DFT results

amorphous SiO2 bearing F, in a rearranged configuration, one impact of a neutral 50 eV Ar atom, perpendicular impact, aimed 0.81 Å laterally from a surface F at the very top and 1.47 Å from a Si atom 1.3 Å beneath the top, 0 K slab by r2SCAN molecular dynamics (remark: one trajectory, not a mean; a learned potential made the glass) -> Ar projectile depth at deepest penetration (from the topmost host atom, positive downward) 5.19 Å, projectile–F distance of closest approach 1.45 Å, projectile–H distance of closest approach 3.06 Å, projectile–O distance of closest approach 1.85 Å, projectile–Si distance of closest approach 1.75 Å